First-principles data

According to DFT (r2SCAN), a regular Si-O bond near the interface of Si4O5N2 on Si(001) (1.4 Å into the amorphous Si4O5N2 from interface 1, total charge 0, reaction: among the atoms of Si-O + H2, a step that breaks H-H and forms Si-H and O-H) (remark: one path at one site in one model; a more direct path may be much lower; not checked against measurements) has an energy at the top of the minimum-energy path relative to the unreacted neutral site and isolated H2 of 2.74 eV. According to HSE06+D3(BJ), near-interface V_S, amorphous HfO2 on 1L MoS2 (1.5 Å into the monolayer MoS2 from interface 2, total charge 0, reaction: the S vacancy + H2 → 2 H on its cations) (remark: one path at one site in one model; a lower spin state wasn't relaxed; not checked against measurements) has an energy at the top of the minimum-energy path relative to the unreacted neutral site and isolated H2 of 0.51 eV. At the r²SCAN+rVV10 level, a regular Si-N bond near the interface of Si3N4 on Si(001) (1.7 Å into the amorphous Si3N4 from interface 2, total charge 0, reaction: among the atoms of Si-N + H2, a step that breaks H-H and forms Si-H and N-H) (remark: one path at one site in one model; a more direct path may be much lower; not checked against measurements) shows an energy at the top of the minimum-energy path relative to the unreacted neutral site and isolated H2 of 3.13 eV. According to RPBE, a regular bond between Al and O near the interface of amorphous Al2O3 on monolayer WSe2 (1.8 Å into the amorphous Al2O3 from interface 1, total charge 0, reaction: among the atoms of Al-O + H2, a step that breaks Al-O and H-H and forms Al-H, Al-O and O-H) (remark: one path at one site in one model; a more direct path may be much lower; not checked against measurements) has an energy at the top of the minimum-energy path relative to the unreacted neutral site and isolated H2 of 2.30 eV. According to hybrid DFT (HSE06), an O vacancy near the interface of m-HfO2(001) on a-SiO2 (0.8 Å into the monoclinic HfO2 from interface 2, total charge 0, reaction: among the atoms of the O vacancy + H2, a step that forms Hf-H) (remark: one path at one site in one model; a more direct path may be much lower; a doubtful saddle; no saddle lies above both ends; not checked against measurements) has an energy at the top of the minimum-energy path relative to the unreacted neutral site and isolated H2 of -0.36 eV. At the r²SCAN+rVV10 level, near-interface V_O, amorphous Al2O3 on 1L MoS2 (6.2 Å into the amorphous Al2O3 from interface 1, total charge 0, reaction: the O vacancy + H2 → 2 H on its cations) (remark: one path at one site in one model; may include a change elsewhere in the stack; the H2 is bound to the site; more than one step, with one saddle converged; not checked against measurements) shows an energy at the top of the minimum-energy path relative to the unreacted neutral site and isolated H2 of 0.78 eV. At the DFT (r2SCAN) level, a regular Al-O bond in the interfacial region of orthorhombic HfO2(100) on amorphous Al2O3 (1.1 Å into the amorphous Al2O3 from interface 1, total charge 0, reaction: Al-O + H2 → Al-H + H-O) (remark: one path at one site in one model; may include a change elsewhere in the stack; r2SCAN's zero-point terms may not suit the hybrids; not checked against measurements) shows an energy at the top of the minimum-energy path relative to the unreacted neutral site and isolated H2 of 2.62 eV.